Q: What does SevenNet-l3i5 (machine-learned potential) give for cubic perovskite potassium magnesium hydride ((001) biaxial strain, ε_∥ = +1.5%, ε_⊥ = 0)?
A: The lowest optical phonon at the zone centre (negative if imaginary) is 158.4 cm⁻¹.

Q: What does PBEsol give for InB3P4 in P-43m?
A: The lowest optical phonon at the zone centre (negative if imaginary) is 126.3 cm⁻¹.

Q: What does PBEsol give for BAlN2 in P3m1?
A: The lowest optical phonon at the zone centre (negative if imaginary) is 157.0 cm⁻¹.

Task: estimate the PBE result for AgLiO in P4/mmm.
Answer: lowest optical phonon at the zone centre (negative if imaginary) 70.06 cm⁻¹

Q: What does PBEsol give for ZrSiO4 (zirconium silicate) in F-43m?
A: The lowest optical phonon at the zone centre (negative if imaginary) is 48.67 cm⁻¹ and the mean electronic relative permittivity is 2.317.
In the lab, ZrSiO4 (phase not stated) shows an electronic permittivity of 3.8 (from refractive index squared).

Task: estimate the PET-OMAD-S (machine-learned potential) result for ordered Ge1.5Si1.5N4 in R-3m.
Answer: lowest optical phonon at the zone centre (negative if imaginary) 220.7 cm⁻¹

Task: estimate the LDA result for wurtzite Si0.5Ge0.5 in P63mc (ε_[1-100] = +2%, uniaxial).
Answer: lowest optical phonon at the zone centre (negative if imaginary) 69.59 cm⁻¹

Task: estimate the PET-MAD-S 1.6 (machine-learned potential) result for CaPbF4 in R-3m.
Answer: lowest optical phonon at the zone centre (negative if imaginary) 85.58 cm⁻¹

Task: estimate the GFN1-xTB (tight binding) result for cubic indium arsenide in F-43m ((001) in-plane biaxial strain of -1%).
Answer: lowest optical phonon at the zone centre (negative if imaginary) 229.9 cm⁻¹

Q: What does MACE-MPA-0 (machine-learned potential) give for Sc5PtSb3 in P63/mcm?
A: The lowest optical phonon at the zone centre (negative if imaginary) is 40.88 cm⁻¹.

Task: estimate the PBE result for Sr2NI in R-3m.
Answer: lowest optical phonon at the zone centre (negative if imaginary) 60.30 cm⁻¹, mean electronic relative permittivity 5.536 and long-wavelength refractive index (mean over directions) 2.353

Q: What does SevenNet-l3i5 (machine-learned potential) give for HfCrN2 in P-6m2 (on the lattice of HfTiN2)?
A: The lowest optical phonon at the zone centre (negative if imaginary) is -129.3 cm⁻¹.

Task: estimate the CHGNet 0.3.0 (machine-learned potential) result for a sheet of ordered MoS0.5Se1.5 (in-plane ε_xx = ε_yy = +1.5%).
Answer: lowest optical phonon at the zone centre (negative if imaginary) 98.89 cm⁻¹

Task: estimate the PBEsol result for zircon-type scandium phosphate ((001) in-plane biaxial strain of -0.5%).
Answer: lowest optical phonon at the zone centre (negative if imaginary) 116.8 cm⁻¹, mean electronic relative permittivity 3.851, long-wavelength refractive index (mean over directions) 1.962 and birefringence (extraordinary less ordinary index) 0.133

Q: What does r2SCAN give for Ir3Pb2Se2 in R-3m?
A: The lowest optical phonon at the zone centre (negative if imaginary) is -60.87 cm⁻¹.

Task: estimate the PBE result for CdIn2 in Fm-3m.
Answer: lowest optical phonon at the zone centre (negative if imaginary) 79.32 cm⁻¹